First-principles data

Task: estimate the BEEF-vdW on rescaled rev-vdW-DF2 geometries result for N incorporated interstitially just under the mixed Ni–Si termination of NiSi(010) (axes b < a < c, weakest-bound atom of a 5.2 N atoms/nm² adlayer (3 per cell), rest left on the surface, most stable site within 2.15 Å below the surface) (remark: the same calculation in rev-vdW-DF2 missed its lab check on pure metals).
Answer: energy relative to adsorbed N 2.26 eV